Computed values

Y2ZnIn, (110) film, about 8 Å thick by r²SCAN → work function Φ 3.74 eV
intermetallic Pt3Cu2 (P4/m, tetragonal), (110) slab, 17.2 Å film by BEEF-vdW (remark: doubtful: it includes the strain energy of another functional's geometry) → surface energy per unit area 1.76 J/m2